bixbyite In2O3 (Ia-3), Mg on In's site next to Si on In's site, charge 0, C1 symmetry, local vibrational mode: the highest of 6 found about its light atoms, mainly a stretch of O-Si by DFT-r2SCAN (remark: its lab check passed, but had no case like this; the structure may be metastable in r2SCAN; further local modes may be missing) -> isotopic shift Δν in the harmonic approximation (³⁰Si relative to ²⁸Si at the Si atom of the defect) -12.5 cm-1, ¹⁶O → ¹⁸O isotope shift of the harmonic frequency for an O atom 1.67 Å from the defect Si atom -12.4 cm-1
titanium monosilicide (TiSi) (Pnma, No. 62), vacancy-mediated Cu diffusion, on Ti's site, paired with a vacancy of Ti, axes b < c < a, rich limits set by the pure elements or spontaneous vacancies, ignoring other compounds by PBEsol on r²SCAN geometries (remark: the same calculation in r2SCAN missed its lab check; diffusion in real samples may be far faster) -> activation energy for diffusion including vacancy formation in the titanium-rich limit 6.35 eV, activation energy for diffusion including vacancy formation in the silicon-rich limit 4.64 eV
niobium disilicide (NbSi2) (P6222, No. 180), vacancy-mediated Ru diffusion, on Nb's site, paired with a vacancy of Nb by DFT-r2SCAN -> QTAIM (Bader) net atomic charge of Ru at the saddle point -0.71 e, m_Ru at the TS 0 Bohr magnetons, V_rel (saddle point) -2.2 Å3, d_min(Ru-Si) at the TS 2.41 Å
Nb on W's site in amorphous Ta40W35Si25, mean over sites by DFT-r2SCAN (remark: not checked against measurements; a learned potential made the glass; only 2 sites gave a value) -> formation energy of the substitutional atom, bulk Nb and W references -0.38 eV
β-Si3N4(0001) functionalized with 6.0 NH2 and 6.0 NH per square nanometer, reaction N-H* + B(OMe)3 → N-B(OMe)2* + MeOH (first ligand exchange), 1.50 nm² cell by r²SCAN+rVV10 (remark: charges from the smooth valence density) -> Bader charge on the reacting B atom in the transition state 2.38 e, Bader charge on the reacting O atom in the transition state -1.28 e
first transition state in the aqueous cleavage of the Si-H bond of Si(OH)3-H by F⁻ with NH4⁺, 3 further explicit waters, etchant at 1 mol/L, its parts already together, associative path; at this point: Si-F forms by B3LYP-D4/C-PCM -> Si–H distance to the leaving group 1.471 Å, imaginary frequency magnitude 113 cm-1, Si-F distance (forming bond) 2.152 Å, attack angle relative to the bond to the leaving group 78 degrees
3-atom indium cluster supported on the bare (10-10) surface of wurtzite ZnO, lowest heaped or upright form by r²SCAN+rVV10 -> r_min(In-In) within the cluster 2.97 Å, shortest interatomic distance to O in the surface 2.22 Å, cluster net charge from Bader analysis 0.76 e, total Hirshfeld spin moment of the cluster 0.8 Bohr magnetons, adhesion energy of the cluster to the support, without cluster relaxation energy (positive = attractive) 3.05 eV
amorphous InGaZnO_x (In/Ga/Zn molar ratio 2/1/3), O atom (neighbours Ga at 1.86 Å (which has 4 O), Zn at 1.96 Å (4 O), Zn at 2.05 Å (4 O), In at 2.26 Å (6 O)), defect-free, quenched sample 3, 1 eV broadening, energy scale calibrated to ZnO's measured peak by r²SCAN with half a core hole (remark: not checked against measurements; a learned potential made the glass) -> O K-edge XAS peak cross-section (1st of 2 peaks) 1.11 Mb, oxygen K-edge photoabsorption cross section at peak 2 of 2 1.17 Mb
ordered Hf0.5Zr0.5O2 (Pc, No. 7), La_Zr-Ta_Hf complex, polar orthorhombic phase, Hf and Zr in alternate (001) planes, charge -1, spin 1/2, about C1 symmetry, nucleus: Hf with 7 O at 2.05 to 2.26 Å, 3.83 Å from the atom with the most spin by r²SCAN on HSE06 geometries -> Voronoi atomic spin population ρ 0.004 electrons
amorphous Ga-Zn oxide (Ga:Zn = 2:1), O atom (bonded to 1 Ga and 2 Zn; 2.99 Å from the defect) at an O vacancy holding one H (charge +1; as H on metal; the missing O was bonded to 2 Ga and 1 Zn; nearest metals Ga at 1.7 Å, Zn at 1.8 Å, Ga at 3.0 Å, Zn at 3.3 Å and Ga at 3.5 Å) by DFT-r2SCAN (remark: not checked against measurements; a learned potential made the glass; without the cell's charged background, about 0.2 eV higher per unit of positive charge; with the core hole its sign may differ) -> initial-state oxygen 1s core-electron binding energy minus its mean value in the film without defects -0.36 eV, O 1s BE shift (initial state only, same atom, defective minus pristine) 0.03 eV
ruthenium metal (Ru) (P63/mmc, No. 194), defect pair of copper and off-center chlorine, each replacing one ruthenium atom,, 96-site supercell by DFT-r2SCAN -> d(Cu–Cl) in the lowest-energy structure found 2.73 Å
amorphous Ga2O3, O atom (bonded to 3 Ga; 2.59 Å from the defect) at an O vacancy with one H 2.6 Å away (charge -1; as H on metal; the missing O was bonded to 4 Ga; the metals nearest to the vacant site are Ga at 1.5 Å, Ga at 1.8 Å, Ga at 2.3 Å, Ga at 2.3 Å and Ga at 3.3 Å) by HSE06 on r²SCAN geometries (remark: such values missed their lab check; a learned potential made the glass; metals trap two of the electrons) -> C_Q (e²qQ/h) of ¹⁷O 4.58 MHz
amorphous InGaZnO4 with 6.9 OH per nm², band of the antisymmetric Si-C stretch of CH3 bonded to Si (mixed with the rock of CH3 bonded to Si; 2 modes per cell) at the reacting site after the step O-H* + SiMe3(NMe2) → O-SiMe3* + HNMe2, 1.2 nm² cell by rev-vdW-DF2 (remark: such values missed their lab check in r2SCAN+rVV10; one small patch, and a learned potential made the glass; the product may have lower forms) -> intensity-weighted band centre (harmonic) 663 cm-1
m-hafnia, In_Hf-Zr_Hf complex, charge 0, spin 1/2, about C1 symmetry, nucleus: O with 2 Hf at 2.07 to 2.11 Å, 1 O at 2.33 Å and 1 In at 2.49 Å, with the most spin by DFT-HSE06 -> isotropic ¹⁷O HFCC -48.4 MHz, anisotropic ¹⁷O hyperfine coupling constant b (A∥ = a + 2b) -98.8 MHz, ¹⁷O quadrupolar coupling constant CQ -11.8 MHz, nuclear quadrupole coupling asymmetry η 0.32, Voronoi atomic spin population ρ 0.636 electrons, spin-up minus spin-down s occupation in the atom's PAW sphere 0.011 electrons
perovskite-type SrTiO3 in which calcium replaces 4 of the strontium atoms and zirconium replaces 4 of the titanium atoms in 8 formula units, one quasi-random cell, stress-free, space group P1, pseudocubic axes a ≤ b ≤ c by DFT (LDA) (remark: not checked against measurements) -> a-axis lattice constant 3.901 Å, lattice parameter b 3.920 Å, lattice constant c 3.926 Å, formula-unit volume 60.03 Å3
antiferrodistortive STO, Re_Ti, charge 0, spin 3/2, about C4h symmetry, nucleus: Ti with 6 O at 1.93 to 1.96 Å, 3.92 Å from the atom with the most spin, mean of 6 alike by PBEsol on HSE06 geometries (remark: hardly checked against measurements for such a metal; much of the isotropic part may be the PAW potential's error; some of the distortion may be the host's own; the orbital term is left out, and may be large) -> A_iso(⁴⁷Ti) 1.44 MHz